{"formula": "aniline adsorbed on bare TiN(100)", "case": "molecular adsorption, coverage 0.86 nm⁻²", "xc": "vdW-DF2", "shortest bond from adsorbate N to surface Ti [Å]": 2.44}
{"formula": "SiHN(CH3)2 adsorbed on the (131) surface of C54-phase TiSi2 with mixed Si/Ti termination (lattice parameters a < b < c)", "xc": "rev-vdW-DF2", "shortest N–Ti bond length between adsorbate and surface [Å]": 2.31, "shortest bond from adsorbate Si to surface Si [Å]": 2.35, "shortest Si–Ti bond length between adsorbate and surface [Å]": 2.66, "shortest H–Ti bond length between adsorbate and surface [Å]": 2.04, "C-N bond length of the adsorbed species [Å]": 1.48, "N-Si bond length of the adsorbed species [Å]": 1.84}
{"formula": "NH2 on fluorinated rutile TiO2(110) (5.2 terminal F and 5.2 bridging F per nm²)", "case": "molecular adsorption, coverage 0.87 nm⁻²", "xc": "r2SCAN+rVV10", "remark": "the surface is metastable, as it has a lower form", "shortest bond from adsorbate N to surface Ti [Å]": 2.19, "smallest H-acceptor separation among adsorbate-donated N-H···F hydrogen bonds [Å]": 1.89, "largest Δd(N-H) on adsorption [Å]": -0.007}